DFT results

GGA-PBEsol predicts that Br1 Cl3 Cu1 Ga1 (P1) has a shear modulus (Hill average) of 6.33 GPa, a Young's modulus (Hill average) of 14.99 GPa, a longitudinal speed of sound in a polycrystal of 2.197 km/s, a transverse speed of sound in a polycrystal of 1.368 km/s and an elastic Debye temperature of 151.2 K.

HSE gives γ-manganese monoselenide (remark: not the ground state) a hole mass (harmonic mean over directions) of 0.364 m_e and a largest spin moment on one atom of 4.560 μB.

PET-OMat-S (machine-learned potential) gives Ga1 In3 S4 Te2 (Cm) (at 4.5 GPa) a volume of 26.1 Å³ per atom.

PET-OMat-S (machine-learned potential) predicts that Zr2MnIn (P4/mmm) has a shear modulus (Hill average) of 34.61 GPa, a Young's modulus (Hill average) of 93.51 GPa, an elastic constant C11 of 199.7 GPa, an elastic constant C12 of 64.05 GPa, an elastic constant C13 of 74.61 GPa and an elastic constant C33 of 130.6 GPa.

PET-OMat-S+D3(BJ) (machine-learned potential) predicts that Cd1 Se1 Te1 Zn1 (R3m) has a formation energy of -0.41 eV per atom.

GW (G0W0 from r2SCAN) predicts that As1 B2 Sb1 (Cm) has a calculated smallest direct gap of 1.284 eV.

HSE predicts that body-centered cubic metallic silver has a calculated band gap of 0.00 eV. When Ag (Fm-3m) is measured, the band gap is 0 eV (a metal, no gap).

MACE-MPA-0 (machine-learned potential) gives 1T-niobium(IV) sulfide (remark: doubtful: it includes the strain energy of another functional's geometry) an energy relative to the P63/mmc structure of 25.31 meV/atom.

PET-OMat-S (machine-learned potential) gives Ba1 O5 Sr1 Y2 (P-1) (+1.5% biaxial strain in the (001) plane, other dimensions held) an energy relative to the unstrained cell of 5.040 meV/atom and a mean in-plane stress, positive in tension of 3.051 GPa.

HSE predicts that Hg2 Pb3 Se2 Te3 (R3m) has a calculated smallest direct gap of 0.825 eV.

GGA-PBEsol predicts that Cd1 S2 Te3 Zn4 (Cm) has a formation energy of -0.51 eV per atom.

MACE-MPA-0 (machine-learned potential) predicts that Be1 Hg1 Pb1 Se4 (Aem2) has a bulk modulus of 20 GPa.